DFT results

monoclinic HfO₂, Hᵢ–La_Hf, overall spin moment 1 μB when the defect charge is -1, 0 μB when it is -2, metastable arrangement when it is -1 by DD-r2SCAN (remark: one charge is never the lowest (negative U); the host also self-traps holes; from an extrapolated curve; such barriers missed their lab check, and real ones can be far lower) => hole capture barrier E_b (classical, CCD, initial charge state q = -2) 0.66 eV